With ωB97M-V/SMD//B3LYP-D4, we obtain for the transition state in the aqueous oxidation of the Ge-H bond of GeH(GeH3)2-H (a cluster model of germanium) by H2SO5 (3 further explicit waters, etchant at 1 mol/L, its parts already together, one-step oxidation; at this point: Ge-O forms, H-O forms, Ge-H breaks and O-O breaks) (remark: probably too high, as this functional overestimates saddles with a long O-O bond) a Ge-H Wiberg bond order (bond to the leaving group) of 0.71, an IAO net charge q(Ge) of the central atom of 0.19 e, an IAO partial charge of the leaving hydrogen atom of 0.00 e and a Ge-O Wiberg bond order (forming bond) of 0.10.
With r²SCAN on r²SCAN+rVV10 geometries, we obtain for a Cl atom (bonded to Al, and to Al of the surface) of intact adsorbed AlMe2Cl on clean Al(111) (adsorption density 0.91 nm⁻²) a net Bader charge of the chlorine atom in the ground state of -0.89 e, a Bader atomic charge q(Cl) in the core-hole final state, hole charge counted of -0.17 e and a ΔN_Bader of the adsorbate (core-hole state minus ground state, overestimates charge transfer) of 0.56.
Calculations on Mo((CH3)3CNH)(NH2)* → Mo(NH2)* + (CH3)3CNH* on the Mo/N-terminated β-Mo2N(001) surface with harmonic transition-state theory on optB88-vdW//rev-vdW-DF2 (remark: the same calculation in rev-vdW-DF2 missed its lab check on barriers) yield a common logarithm of the rate constant of the back reaction in s⁻¹ per site, at 300 °C and unit coverages of 11.8.
Calculations on the reaction Al(N(CH3)2)F* → AlF* + N(CH3)2* on Al/Co-terminated CoAl(110) with rev-vdW-DF2 (remark: this method puts whole depositions too far uphill) yield a reaction energy E_rxn, non-interacting separate adsorbates of 0.15 eV.
Calculations on an In atom (with a share of the trapped electrons; neighbours O at 2.17, 2.19 and 2.27 Å; nearest metal Zn at 2.76 Å; 1.35 Å from the defect) at an O vacancy (charge 0; the missing O was bonded to 2 In and 2 Zn; nearest metals In at 1.4 Å, Zn at 1.8 Å, Zn at 2.6 Å, In at 2.6 Å and Zn at 3.1 Å) in amorphous In-Ga-Zn oxide (In:Ga:Zn = 5:1:3) with HSE06 ΔSCF on r²SCAN geometries (remark: not checked against measurements; a learned potential made the glass) yield a XPS chemical shift ΔEb of the In 3d level relative to its mean in the defect-free film of 0.03 eV.
Calculations on the reaction Co(Me2amd)* + H(Me2amd)(g) → Co(Me2amd)2* + 0.5 H2(g) (Me2amd = N,N'-dimethylacetamidinate) at the added Co atom (originally bonded to 3 Co) on Co(0001) carrying one adatom (1.31 nm² supercell) with RPBE//r²SCAN+rVV10 (remark: not checked against measurements; a state may be metastable) yield a reaction energy for uptake of the ligand of -0.24 eV.
With rev-vdW-DF2 on r²SCAN+rVV10 geometries, we obtain for one Ar atom in hydrogenated amorphous silicon-carbon alloy (a-SiC:H) with 42 at.% H (model composition Si40C44H60) (bottleneck of one cell, d(center–nearest atom) = 0.98 Å in the unperturbed host, guest–host d_min = 2.23 Å for Ar···H) (remark: not checked against measurements; the glass is a bond-switching model; the top is approximate, as no saddle converged) a permeation energy barrier ΔE_perm (top of the easiest pathway through the glass, with the free gas as zero) of 2.53 eV and an energy barrier for diffusion along the easiest path through the glass (highest point minus lowest-energy site) of 2.45 eV.
Calculations on Sb on Ga's site in InGaZnO4 (P2/m) (with its cations ordered, net spin 1 μB at charge +1 and 0 μB at charge 0) with DD-r²SCAN (remark: one charge is never the lowest (negative U); from an extrapolated curve; such barriers missed their lab check, and real ones can be far lower) yield a classical barrier for hole capture at charge state 0 (configuration-coordinate diagram) of 0.94 eV.